Crystal & Space group & Functional & Result \\
\hline
P42/mnm MnF2(110) on F-43m BeTe(110) & - & r2SCAN+rVV10 & work of separation 1.13 J/m^2; minimum atom–atom distance between film and substrate 1.50 Å; interface dipole potential -0.366 eV \\
ζ-Ta4C3 & R-3m & r²SCAN & V/N 12.3 Å³/atom \\